DFT results

formula  symmetry  case  theory  remark  result
amorphous hydrogenated silicon carbonitride (a-SiCN:H) containing 21 at.% hydrogen (Si46N32C26H28 model)  -  reaction Si-N + H2O → Si-OH + H-N of one molecule with one Si-N bond, at one 1.79 Å bond picked as typical, with the attacked Si bonded to 3 N and 1 C, and the leaving N to 3 Si at angles of 116° and 120° to the bond  transition-state theory on r2SCAN+rVV10  not checked against measurements; the glass is a bond-switching model; the attacked bond doesn't fully break; a higher saddle may lie on the way; no tunnelling or back reaction  common logarithm of the preexponential factor A in s⁻¹ (T = 25 °C, zero-point contribution included) 14.1; common logarithm of the preexponential factor A in s⁻¹ (T = 400 °C, zero-point contribution included) 13.1; common logarithm of the preexponential factor A in s⁻¹ (T = 900 °C, zero-point contribution included) 12.7
nitrogen-doped 2H-WS2 (P63/mmc) at a doping level of 7.7×10²⁰ atoms/cm³ (2.08% S-site substitution)  -  bulk layered crystal, periodic array of neutral dopants, at the undoped r2SCAN+rVV10 lattice, no spin-orbit coupling  TASK on r2SCAN+rVV10 geometries  not checked against measurements; one dopant per cell can't show mixed charge states  free holes per dopant 1
anatase TiO2 with 1 Ba for Ti and 1 O vacancy in 8 formula units  -  lowest arrangement found, stress-free, space group Cm, the ideal anatase cell's axes a ≤ b  PBEsol on r2SCAN+rVV10 geometries  not checked against measurements; the anatase cell is probably only metastable; the anatase cell is partly reconstructed; functionals give different space groups  mean Born dynamical charge of oxygen in the a direction -3.11 e; average O Born charge Z* parallel to b -2.61 e; Born effective charge along c averaged over all O ions -2.67 e
CZr  Fm-3m  (111) surface, 16.3 Å slab, relaxed in the 1×1 cell, cut between atomic planes 1.36 Å apart, with Zr outermost on one side and C on the other, on the side cut with C outermost, for the outermost Zr atom  DFT (r2SCAN)  may depend on the slab's thickness; r2SCAN probably overstates the clean faces' magnetism  outward relaxation relative to the bulk-terminated position 0.57 Å; magnitude of the lateral shift from the unrelaxed bulk position 1.09 Å; Bader charge 1.26 e; shortest zirconium-carbon distance 2.071 Å; local magnetic moment 0.29 μB
S substituting for Ti at the coincidence interface of C54 TiSi2(001) with Ta-terminated WC-type TaN(0001)  -  one solute atom per 1.38 nm², matched at 7:19 surface cells, rotated by 4.2°, TaN strained by -1.2% and -1.8%, with a the shortest axis and c the longest  RPBE  not checked against measurements; an idealized interface, with no sites tried inside the TaN; the solute relaxes over 1 Å off that site  solute segregation energy to the energetically preferred site from a substitutional site in bulk TiSi2 (negative if bound) -2.78 eV
HfO2/nitrided-SiO2 gate stack on Si(001)  -  Si atom (bonded to 3 Si at 2.38 to 2.40 Å; 0.0 Å from the defect's centre; 0.2 Å into the Si from the Si/SiO2 interface at the channel's lower face) at a Si dangling bond (backed by three Si) (charge -1; 0.2 Å into the Si from the Si/SiO2 interface at the channel's lower face) in a stack  HSE06 ΔSCF  atoms' shifts narrowly missed their lab check; one small model of the interface; the frozen core made Si's shifts 12% too large in test molecules  Si 2p binding energy minus its mean over interior atoms of the silicon without the defect -1.31 eV
NbS  P-6m2  -  r2SCAN + Boltzmann transport  this method missed its lab check  a-axis phonon-limited resistivity at 373 K 30.4 μΩ·cm; electrical resistivity due to phonon scattering at 373 K, current along c 16.9 μΩ·cm; direction-averaged phonon-limited resistivity at 373 K 24.0 μΩ·cm
gaseous ZnCl(OEt)⁻  -  doublet, anion of: chloro(ethoxo)zinc  ωB97X-D3(BJ)  -  Hirshfeld charge on Zn 0.06 e; Hirshfeld charge on Cl -0.50 e; Hirshfeld fragment charge of the ethoxido ligand -0.56 e; Hirshfeld spin population on the Zn atom 0.83; Hirshfeld spin population on the Cl atom 0.09; Hirshfeld spin population on the ethoxy ligand 0.08
the gas-phase dissociative ionization e⁻ + Mo(CO)(NO) → Mo(CO)⁺ + NO + 2 e⁻  -  -  PBE0-D3(BJ)//ωB97X-D3(BJ)  not checked against measurements; a ground state's spin is unsure  thermochemical onset at 0 K 9.35 eV
non-crystalline In–Ga–Zn oxide with [In]:[Ga]:[Zn] = 1:2:1  -  O atom (bonded to 2 Ga and 1 Zn; 3.19 Å from the defect) at interstitial H (charge -1; as a hydroxyl; nearest metals Ga at 2.5 Å, Ga at 2.6 Å, Zn at 2.6 Å, In at 2.8 Å and Ga at 2.8 Å)  LAK on r2SCAN geometries  such values missed their lab check; a learned potential made the glass; it may ionize in a larger cell; metals trap two of the electrons, and in HSE06 such forms are almost never as stable as charge +1  ¹⁷O quadrupolar coupling constant C_Q 4.53 MHz
gas-phase reaction ZrF2Cl2 → ZrFCl2 + F  -  -  ωB97M-V//PBE0-D3(BJ)  not checked against measurements  bond dissociation enthalpy, ΔH_298 635.8 kJ mol⁻¹; ΔG_rxn at 298 K and 1 bar 594 kJ mol⁻¹; ΔG_rxn at 500 K and 1 bar 566 kJ mol⁻¹; ΔG_rxn at 700 K and 1 bar 538 kJ mol⁻¹
Fe(NO)⁻ + NO channel of dissociative attachment to Fe(NO)2 in the gas phase  -  -  r2SCAN-D4//ωB97X-D3(BJ)  not checked against measurements  thermochemical onset at 0 K 1.53 eV
reaction Ta((CH3)3CN)(N(CH3)2)3* → Ta(N(CH3)2)3* + (CH3)3CN* on Al-terminated Al3Ta(110)  -  -  harmonic transition-state theory on r2SCAN+rVV10//rev-vdW-DF2  the same calculation in rev-vdW-DF2 missed its lab check on barriers  log10 k_f(200 °C) in s⁻¹ -4.5; log10 k_f(300 °C) in s⁻¹ -1.5; log10 k_f(400 °C) in s⁻¹ 0.6; lg(k_rev/s⁻¹) at 300 °C, site-normalised, unit coverages -4.3; log10 of the reaction probability per incident gas molecule at 300 °C -0.8
amorphous InGaZnO4 (cooled at 3 K/ps)  -  O atom (bonded to 1 In, 1 Ga and 1 Zn; 2.88 Å from the defect) at an O vacancy (charge +2; the missing O was bonded to 2 Ga and 1 Zn; nearest metals Ga at 1.9 Å, Zn at 1.9 Å, Ga at 2.0 Å, Zn at 3.2 Å and Zn at 3.3 Å)  HSE06 on r2SCAN geometries  such values missed their lab check; a learned potential made the glass  ¹⁷O quadrupolar coupling constant C_Q 5.38 MHz
Σ13 (320)[001] symmetric tilt grain boundary in rock-salt TiC  -  -  DFT (r2SCAN)  -  radius of the largest interstitial hole, to the nearest nucleus 1.93 Å
wurtzite GaN with Mg on 16.7% of the cation sites and Ti on 16.7% of the cation sites  -  (0001) film at -2% biaxial strain, one quasi-random Ga32Mg8Ti8N48 cell  r2SCAN+rVV10  not checked against measurements  unit-cell dimension a 3.164 Å; unit-cell parameter c 5.253 Å